Formula  System  Theory  Remark  Isotropic part of the ²⁹Si hyperfine tensor [MHz]  Axial component b of the ²⁹Si hyperfine tensor (A∥ = a + 2b) [MHz]
c-silicon  Ni at a substitutional site, charge -1, spin 1/2, about Cs symmetry, nucleus: Si with 1 Ni at 2.27 Å and 3 Si at 2.35 to 2.39 Å, 2.27 Å from the atom with the most spin, mean of 2 alike  DD-PBE0 on HSE06 geometries  not the lowest state that a search found; the ground state is unsure; the isotropic part lacks core polarization  -106  -12.3